DFT results

* Cu2SiO3 (Cmc21): r2SCAN + SOC intrinsic electrical conductivity divided by the relaxation time at 900 K 0.00041 ×10¹⁸ per Ω m s
* MgAgAs-type SnAuHo: HSE06 intrinsic electrical conductivity divided by the relaxation time at room temperature 0.095 ×10¹⁸ per Ω m s, intrinsic electrical conductivity divided by the relaxation time at 600 K 1.8 ×10¹⁸ per Ω m s, intrinsic electrical conductivity divided by the relaxation time at 900 K 5.8 ×10¹⁸ per Ω m s